First-principles data

Compound  Space group  Method  Resistivity times mean free path along worst axis [×10⁻¹⁶ Ω m²]
hexagonal Pd$_6$Sb$_2$Se  P$\bar{6}$2m, #189  r²SCAN  13.4
monoclinic Y$_5$Ru$_4$Si$_{14}$  P2$_1$/c, #14  r²SCAN  60.1
Mg2IrSi  P63/mmc  r²SCAN  438
orthorhombic La$_2$RuP  Amm2, #38  r²SCAN  44.8
Sc2MgTiC  P4/mmm  r²SCAN  41.8
tetragonal YTi$_2$Pt$_9$  P4/mmm, #123  r²SCAN  33.7
tetragonal Sr$_2$CaPd$_3$Sb$_4$  P$\bar{4}$m2, #115  r2SCAN+rVV10  63.2
D022 VPt$_3$  I4/mmm, #139  r²SCAN  13.6
ZrTi4N  C2/c  r²SCAN  42.8
monoclinic Nb$_2$V$_2$C$_3$  C2/m, #12  r²SCAN  14.9
rhombohedral SrMgPd$_4$Sb$_2$  R$\bar{3}$m, #166  r²SCAN  63.3
rhombohedral CaLaMg$_{17}$  R3m, #160  r²SCAN  26.1
Ti2CoNi  Amm2  r²SCAN  15.6
monoclinic MnV$_2$Te$_6$  C2/m, #12  r2SCAN+rVV10  99.8
La8Au2In  C2/m  r²SCAN  48.1
orthorhombic Sc$_2$ZrCo  Imm2, #44  r²SCAN  33.4
orthorhombic LaAu$_3$Sn$_2$  Immm, #71  r²SCAN  40.5
orthorhombic Nb$_3$CoB$_7$  Cmcm, #63  r²SCAN  15.0
monoclinic Ca$_3$PtGe$_3$  C2/m, #12  r²SCAN  61.7
Pd7Te3  C2/m  r²SCAN  22.0
orthorhombic Rh$_2$IrPt$_2$  Immm, #71  r²SCAN  5.48
Mg6IrPt5  Cmmm  r²SCAN  13.7
orthorhombic CaLaMg$_4$Pt$_2$  Amm2, #38  r²SCAN  36.9
tetragonal Mg$_5$PdPb  P4/mmm, #123  r²SCAN  21.9